Computed values

* monoclinic S2Zr9 (space group P21/c): r2SCAN meta-GGA ⟨ε_2^inter⟩ (λ = 800–2500 nm) 50.0, mean absorption cross section per unit volume of a small sphere in water at wavelengths from 700 to 1350 nm 4.5 μm² per μm³, mean absorption cross section per unit volume of a small sphere in water at wavelengths from 400 to 700 nm 13.9 μm² per μm³
* Ta2Zn3Al14Ge (space group P21/m): r2SCAN meta-GGA ⟨ε_2^inter⟩ (λ = 800–2500 nm) 93.8, mean absorption cross section per unit volume of a small sphere in water at wavelengths from 700 to 1350 nm 2.0 μm² per μm³, mean absorption cross section per unit volume of a small sphere in water at wavelengths from 400 to 700 nm 7.3 μm² per μm³
* trigonal Ag2AlO2 (space group P-3m1): r2SCAN meta-GGA ⟨ε_2^inter⟩ (λ = 800–2500 nm) 6.0, mean absorption cross section per unit volume of a small sphere in water at wavelengths from 700 to 1350 nm 11.2 μm² per μm³, mean absorption cross section per unit volume of a small sphere in water at wavelengths from 400 to 700 nm 24.2 μm² per μm³
* triclinic Al2Rh13 (space group P-1): r2SCAN meta-GGA ⟨ε_2^inter⟩ (λ = 800–2500 nm) 119.8, mean absorption cross section per unit volume of a small sphere in water at wavelengths from 700 to 1350 nm 1.6 μm² per μm³, mean absorption cross section per unit volume of a small sphere in water at wavelengths from 400 to 700 nm 8.4 μm² per μm³
* rock salt tantalum(IV) carbide (space group Fm-3m): r²SCAN+rVV10 ⟨ε_2^inter⟩ (λ = 800–2500 nm) 12.0, mean absorption cross section per unit volume of a small sphere in water at wavelengths from 700 to 1350 nm 3.3 μm² per μm³, mean absorption cross section per unit volume of a small sphere in water at wavelengths from 400 to 700 nm 29.7 μm² per μm³
* tetragonal Sb2Sn (space group P4/nmm): r²SCAN+rVV10 ⟨ε_2^inter⟩ (λ = 800–2500 nm) 62.5, mean absorption cross section per unit volume of a small sphere in water at wavelengths from 700 to 1350 nm 1.3 μm² per μm³, mean absorption cross section per unit volume of a small sphere in water at wavelengths from 400 to 700 nm 4.5 μm² per μm³
* Hf3AlN (space group Cmcm): r2SCAN meta-GGA ⟨ε_2^inter⟩ (λ = 800–2500 nm) 20.1, mean absorption cross section per unit volume of a small sphere in water at wavelengths from 700 to 1350 nm 6.6 μm² per μm³, mean absorption cross section per unit volume of a small sphere in water at wavelengths from 400 to 700 nm 15.9 μm² per μm³
* orthorhombic CoFe3Pa2 (space group Pmna): r2SCAN meta-GGA ⟨ε_2^inter⟩ (λ = 800–2500 nm) 53.9, mean absorption cross section per unit volume of a small sphere in water at wavelengths from 700 to 1350 nm 3.1 μm² per μm³, mean absorption cross section per unit volume of a small sphere in water at wavelengths from 400 to 700 nm 8.3 μm² per μm³
* orthorhombic Ge2Y (space group Cmcm): r2SCAN meta-GGA ⟨ε_2^inter⟩ (λ = 800–2500 nm) 26.8, mean absorption cross section per unit volume of a small sphere in water at wavelengths from 700 to 1350 nm 5.9 μm² per μm³, mean absorption cross section per unit volume of a small sphere in water at wavelengths from 400 to 700 nm 18.4 μm² per μm³
* hexagonal Sc4Si7 (space group P-6m2): r2SCAN meta-GGA ⟨ε_2^inter⟩ (λ = 800–2500 nm) 50.4, mean absorption cross section per unit volume of a small sphere in water at wavelengths from 700 to 1350 nm 4.1 μm² per μm³, mean absorption cross section per unit volume of a small sphere in water at wavelengths from 400 to 700 nm 13.1 μm² per μm³
* trigonal Cu37Ga9Si6 (space group P3): r2SCAN meta-GGA ⟨ε_2^inter⟩ (λ = 800–2500 nm) 35.3, mean absorption cross section per unit volume of a small sphere in water at wavelengths from 700 to 1350 nm 4.3 μm² per μm³, mean absorption cross section per unit volume of a small sphere in water at wavelengths from 400 to 700 nm 15.6 μm² per μm³
* cubic Bi3Sr4Te (space group Im-3m): r²SCAN+rVV10 ⟨ε_2^inter⟩ (λ = 800–2500 nm) 5.8, mean absorption cross section per unit volume of a small sphere in water at wavelengths from 700 to 1350 nm 24.1 μm² per μm³, mean absorption cross section per unit volume of a small sphere in water at wavelengths from 400 to 700 nm 20.0 μm² per μm³
* tetragonal Ba2Pt2Zn (space group I4/mmm): r2SCAN meta-GGA ⟨ε_2^inter⟩ (λ = 800–2500 nm) 5.8, mean absorption cross section per unit volume of a small sphere in water at wavelengths from 700 to 1350 nm 7.5 μm² per μm³, mean absorption cross section per unit volume of a small sphere in water at wavelengths from 400 to 700 nm 18.6 μm² per μm³
* tetragonal BIrNa3 (space group P4/nmm): r2SCAN meta-GGA ⟨ε_2^inter⟩ (λ = 800–2500 nm) 6.3, mean absorption cross section per unit volume of a small sphere in water at wavelengths from 700 to 1350 nm 10.9 μm² per μm³, mean absorption cross section per unit volume of a small sphere in water at wavelengths from 400 to 700 nm 63.4 μm² per μm³
* cubic Ni4ZnZr (space group F-43m): r2SCAN meta-GGA ⟨ε_2^inter⟩ (λ = 800–2500 nm) 62.0, mean absorption cross section per unit volume of a small sphere in water at wavelengths from 700 to 1350 nm 3.7 μm² per μm³, mean absorption cross section per unit volume of a small sphere in water at wavelengths from 400 to 700 nm 15.7 μm² per μm³
* orthorhombic ordered Mg0.5Zn0.5Sc3Ti4N8 (space group Pmm2): r2SCAN meta-GGA ⟨ε_2^inter⟩ (λ = 800–2500 nm) 7.2, mean absorption cross section per unit volume of a small sphere in water at wavelengths from 700 to 1350 nm 18.2 μm² per μm³, mean absorption cross section per unit volume of a small sphere in water at wavelengths from 400 to 700 nm 12.8 μm² per μm³